Computed values

optB86b-vdW on r2SCAN geometries run on Mo₂C (Pbcn, no. 60), Rh atom occupying a Mo lattice site, Δμ_i ≤ 0 and vacancy E_f ≥ 0 as the only bounds on the rich limits, no limits from other compounds (remark: not checked against measurements) finished: heat of solution of bulk rhodium at the Mo-rich limit = 0.96 eV, heat of solution of bulk rhodium at the C-rich limit = 0.68 eV
r2SCAN molecular dynamics run on bare zinc-blende ZnS(110), recoil ejection of S from the surface, S sitting 2.05 Å below the top atom, 4-fold coordinated to substrate Zn, one run after a 10.14 eV kick straight out along the normal, lateral cell area 1.22 nm², 0 K finished: normal translational energy E_n of S at time 7.01 fs = 9.08 eV, normal translational energy E_n of S at time 14.68 fs = 6.86 eV, normal translational energy E_n of S at time 23.01 fs = 5.28 eV, normal translational energy E_n of S at time 32.09 fs = 3.86 eV, normal translational energy E_n of S at time 43.26 fs = 2.64 eV, normal translational energy E_n of S at time 56.77 fs = 2.20 eV
rev-vdW-DF2//r2SCAN+rVV10 run on YF₃(010) with an extra YF₃ formula unit, reaction Y* + F* + Hhfac(g) → Y(hfac)* + HF(g) at the added Y atom (originally bonded to 6 F), 1.66 nm² surface cell (remark: not checked against measurements) finished: reaction energy for uptake of the ligand = -0.40 eV
DD-RSH-CAM run on rock salt PbS, Pt atom occupying a Pb lattice site (remark: spin-orbit coupling matters here, and is left out; less sure for a partly filled d or f shell; this method missed its lab check) finished: transition level (0/−2) above E_v = 0.26 eV, transition level (0/−2) below E_c = 0.32 eV
LAK on r2SCAN geometries run on amorphous InGaO_x (In/Ga = 1/2), Ga atom (bonded to 4 O; to 5 O without the defect; 3.21 Å from the defect) at interstitial H (charge -1; as H on metal; nearest metals Ga at 1.7 Å, In at 1.9 Å, Ga at 3.1 Å, Ga at 3.2 Å and In at 3.2 Å) (remark: such values missed their lab check; a learned potential made the glass; usually not the lowest form at this charge; includes a lasting rearrangement of the glass) finished: ⁷¹Ga NMR quadrupolar coupling parameter C_Q = -13.1 MHz
harmonic transition-state theory on optB88-vdW//rev-vdW-DF2 run on reaction Rh(C2H4)2(Cp)* → Rh(C2H4)(Cp)* + C2H4* on Rh(111) precovered with 5.1 O per nm², surface cell area 1.57 nm² (remark: the same calculation in rev-vdW-DF2 missed its lab check on clean surfaces' barriers; any barrier to entering the layer is left out; only an estimate, as no saddle converged; may be too fast, as any rise to the separated fragments isn't counted) finished: log10 of the reactive uptake coefficient at 300 °C, excluding site blocking by the layer = -2.6
harmonic transition-state theory on r2SCAN+rVV10//rev-vdW-DF2 run on reaction Cu(P(CH3)3)(Cp)* → Cu(Cp)* + P(CH3)3* on Al-terminated θ-CuAl2(001) precovered with 3.3 (Cp) per nm², surface cell area 1.83 nm² (remark: the same calculation in rev-vdW-DF2 missed its lab check on clean surfaces' barriers; the barrier may be far too high, as the path may not begin at the reactant's lowest pose; the layer rearranges into a higher form than its reference, and a lower one may exist; the search may have missed a lower arrangement of the layer; may be too fast, as any rise to the separated fragments isn't counted) finished: log10 of the forward rate constant in s⁻¹ at 200 °C = -2.7, log10 of the forward rate constant in s⁻¹ at 300 °C = -0.3, log10 of the forward rate constant in s⁻¹ at 400 °C = 1.5, log10 of the reactive uptake coefficient at 300 °C, excluding site blocking by the layer = -11.9
r2SCAN+rVV10 run on layered hexagonal (held flat) AlN with C on 2.08% of the anion sites and O on 2.08% of the anion sites, no applied stress or strain, modeled with an Al₄₈CN₄₆O cell finished: average AIM (Bader) charge of Al = 2.53 e, average AIM (Bader) charge of N = -2.53 e, average AIM (Bader) charge of C = -3.20 e, average AIM (Bader) charge of O = -1.80 e
HSE06 run on alpha-Al₂O₃ (R-3c, no. 167), Ca atom occupying an Al lattice site neighboring a Zn atom occupying an Al lattice site, charge -1, spin 1/2, about C1 symmetry, nucleus: Ca with 6 O at 2.08 to 2.34 Å, part of the defect, 4.11 Å from the atom with the most spin (remark: the isotropic part lacks core polarization) finished: isotropic hyperfine coupling constant a_iso of ⁴³Ca = -11.1 MHz, anisotropic ⁴³Ca hyperfine constant b (A∥ = a + 2b) = -3.43 MHz
LAK on r2SCAN geometries run on amorphous In-Ga-Zn-O (In:Ga:Zn = 2:1:3), Zn atom (bonded to 5 O at 1.93 to 2.23 Å), pristine structure from quench run 5 (remark: such values missed their lab check; a learned potential made the glass) finished: ⁶⁷Zn NQCC (C_Q) = -25.9 MHz
HSE06 run on near-interface Si2O≡Si• center with added F in HfSiO₄/Si(001), d = 0.6 Å into Si, interface 2: lower Si(001)/HfSiO₄ (remark: one site in one model; shallow levels aren't counted; a lower structure may be missing) finished: charge state stable for all Fermi levels in the Si band gap = 0.00 e
r2SCAN run on beta-Ga2O3 (C2/m), Ca on Ga's site next to interstitial Ga, in its lowest form at each charge (remark: not checked against measurements) finished: charge-state +2 relaxation volume, Fermi level pinned to the valence band edge = 18.4 Å³, relaxation volume at charge +2, Fermi level at the bottom of the conduction band = 32.9 Å³, dE_f/dε_∥ ((001) biaxial strain, tension positive, charge state +2, E_F = E_VBM) = -142 meV/%, strain derivative of the defect formation energy under uniaxial tension along [100], charge state +2, Fermi level at the VBM = -54 meV/%
r2SCAN run on 4H-SiC (P63mc), Si on C's site next to Si on C's site, in its lowest form at each charge (remark: not checked against measurements) finished: charge-state +1 relaxation volume, Fermi level pinned to the valence band edge = 29.4 Å³, relaxation volume at charge +1, Fermi level at the bottom of the conduction band = 29.8 Å³, dE_f/dε_∥ ((001) biaxial strain, tension positive, charge state +1, E_F = E_VBM) = -696 meV/%, rate of change of the formation energy with uniaxial-stress tensile strain along [100], q = +1, Fermi energy at the valence band edge, lowest value over orientations = -339 meV/%, formation energy change per unit tensile strain under [100] uniaxial stress, highest value over orientations, q = +1, E_F at the valence band maximum = -158 meV/%
ωB97M-V/SMD//B3LYP-D4 run on Ti–N bond cleavage in Ti(OH)₃-NH₂ (a cluster model of an oxidized titanium nitride surface) by HF in aqueous solution, 3 additional explicit water molecules, 1 M etchant, pathway in which the metal first binds the incoming group (remark: this method missed its lab check; the metal has fewer neighbors than in many solids, so may react far more easily than its film; the metal may hold too few waters; ωB97M-V's barriers on metals are below measured ones) finished: gas-phase electronic contribution to ΔG‡ at 25 °C = 26.2 kJ/mol, continuum solvation contribution to ΔG‡ at 25 °C = 9.6 kJ/mol, zero-point energy contribution to the Gibbs free energy of activation at 25 °C = -3.8 kJ/mol, thermal enthalpy part of the Gibbs energy barrier at 25 °C = -1.4 kJ/mol, -TΔS term in the Gibbs free energy barrier at 25 °C = 2.3 kJ/mol
PBEsol ΔSCF on r2SCAN+rVV10 geometries run on clean m-ZrO₂(-111), Si atom (bonded to 2 H and I, and to O of the surface) of intact adsorbed SiH2I2, adsorption density 0.75 nm⁻² (remark: not checked against measurements; partly dissociated, with a bond stretched by over 18%; at best metastable, as a reacted form is lower) finished: Si 2p3/2 XPS chemical shift vs. Si bonded to 2 H and 2 I in SiH₂I₂ vapor = -1.34 eV
r2SCAN+rVV10+SOC run on C-on-S substitutional defect in suspended monolayer 2H-MoS₂ subjected to 4% equibiaxial tension (remark: such values missed their lab check) finished: acceptor level (0/−1) above E_v = 1.10 eV, acceptor level (0/−1) below E_c = -0.23 eV, defect level ε(0/-1) with respect to the vacuum level = -4.80 eV
HSE06 run on quartz (SiO₂) (P3₂21, no. 154), Tc atom occupying a Si lattice site, M_tot = 2 μ_B at q = +1, M_tot = 1 μ_B at q = 0 (remark: the spin is unsure) finished: mass-weighted displacement ΔQ between charge states +1 and 0 = 2.78 amu^½ Å, max. atomic displacement, +1/0 = 0.32 Å
DD-r2SCAN run on monoclinic HfO₂ (P2₁/c, no. 14), vacancy on the O sublattice neighboring a vacancy on the O sublattice, O sites: CN = 4 to Hf, d_avg = 2.20 Å, and CN = 3 to Hf, d_avg = 2.08 Å, M = 0 μB (q = +2), 1 μB (q = +1), metastable at q = +2 (remark: the pair isn't bound at some charges; the host also self-traps holes; such values missed their lab check) finished: vertical emission energy for radiative capture of a hole by the defect in charge state +1 = 3.19 eV, vertical optical ionization energy, hole to the valence band, initial charge state +2 = 4.89 eV
PBEsol run on calcium and tantalum co-doped o-HfO₂ (Pbcn), dopant contents 3.12% Ca and 6.25% Ta of cation sites, stress-free, Hf₂₉Ta₂CaO₆₄ SQS supercell, one configuration (remark: not checked against measurements) finished: relative energy with respect to the ferroelectric Pca2_1 phase = 58.3 meV per formula unit
LAK ΔSCF on r2SCAN geometries run on amorphous In-Ga-Zn oxide (In:Ga:Zn = 10:1:1), In atom (neighbours O at 2.09, 2.17, 2.19, 2.21, 2.25 and 2.30 Å; nearest metal In at 3.12 Å; 2.39 Å from the defect) at interstitial H (charge +1; as a hydroxyl; nearest metals In at 2.4 Å, In at 2.6 Å, In at 2.7 Å, In at 2.8 Å and In at 3.1 Å) (remark: not checked against measurements; a learned potential made the glass; without the cell's charged background, about 0.2 eV higher per unit of positive charge) finished: indium 3d core-level binding energy minus its mean value in the film without defects = 0.25 eV
ωB97M-V//r2SCAN+rVV10 run on α-AlF₃(11-20), reaction Al(Me2amd)3* → Al vacancy + Al(Me2amd)3(g) (Me2amd = N,N'-dimethylacetamidinate) at a top Al atom (originally bonded to 5 F), 1.39 nm² surface cell (remark: not checked against measurements; a state may be metastable) finished: etch product desorption energy = 5.03 eV
PBEsol on r2SCAN geometries run on VN (P-6m2, no. 187), Ni at an interstitial site (remark: not checked against measurements) finished: dissolution energy of Ni, referenced to bulk Ni = 7.40 eV
CCSD(T)//ωB97X-D3(BJ) run on gas-phase dissociation SeH(OSiMe3) → Se(OSiMe3) + H (remark: not checked against measurements) finished: dissociation energy at 0 K = 2.98 eV
LAK on r2SCAN geometries run on amorphous InZnO_x (In/Zn = 1/3), In atom (bonded to 5 O; to 6 O without the defect; 2.55 Å from the defect) at an O vacancy (charge +2; the missing O was bonded to 1 In and 3 Zn; nearest metals Zn at 2.1 Å, Zn at 2.1 Å, In at 2.5 Å, Zn at 2.8 Å and In at 3.3 Å) (remark: such values missed their lab check, which had only other elements; a learned potential made the glass) finished: ¹¹⁵In nuclear quadrupole coupling constant (C_Q) = -268 MHz